Simulation summary

compound & space group & case & method & conduction band minimum below the vacuum level [eV] \\
\hline
ordered Sr$_{0.5}$Ca$_{0.5}$O$_{2}$ & C2/m, #12 & (010) face, 9.5 Å thick & LDA & 1.98 \\
AlBN$_{2}$ & P$\bar{4}$m2, #115 & (100) face, 4.2 Å thick & r2SCAN & 3.87 \\